Calculated properties

| Crystal | System | Functional | Remark | Result |
|---|---|---|---|---|
| amorphous InGaZnO4 generated with a cooling rate of 270 K/ps | metal with a share of the trapped electrons at an O vacancy holding one H (charge -1; with two electrons trapped on metals) | r²SCAN | such values missed their lab check; a learned potential made the glass; most sites may ionize in a larger cell; most sites include a lasting rearrangement of the glass; most sites are probably less stable than at charge +1 | magnitude of the ⁶⁷Zn quadrupole coupling constant C_Q, averaged over 11 sites where the metal is Zn 22.7 MHz; 11-site minimum of the magnitude of C_Q = eQV_zz/h for Zn-67 where the atom in question is Zn 14.8 MHz; largest absolute ⁶⁷Zn quadrupole coupling constant C_Q among 11 sites occupied by Zn 43.3 MHz; standard deviation (1σ) of the magnitude of the ⁶⁷Zn quadrupolar coupling constant C_Q over 11 Zn sites 9.0 MHz |
| amorphous InZnO_x (In/Zn = 1/1) | metal with a share of the trapped electrons at an O vacancy holding one H (charge -1; with two electrons trapped on metals) | LAK on r2SCAN geometries | such values missed their lab check; a learned potential made the glass; most sites may ionize in a larger cell; most sites are probably less stable than at charge +1 | magnitude of the ⁶⁷Zn quadrupole coupling constant C_Q, averaged over 7 sites where the metal is Zn 21.0 MHz; 7-site minimum of the magnitude of C_Q = eQV_zz/h for Zn-67 where the atom in question is Zn 9.4 MHz; largest absolute ⁶⁷Zn quadrupole coupling constant C_Q among 7 sites occupied by Zn 43.0 MHz; standard deviation (1σ) of the magnitude of the ⁶⁷Zn quadrupolar coupling constant C_Q over 7 Zn sites 10.8 MHz |